Si(100)-(2×1), with one H on each dimer atom, after adsorbing 3.4 HCl per nm², removal of one surface atom as SiCl2(g), 1.18 nm² cell / rev-vdW-DF2//r2SCAN+rVV10 (remark: not checked against measurements; a rebuilt layer, which a real surface needn't reach; an upper bound) / removal energy at the easiest site found, with any ligands taken from the surface 1.78 eV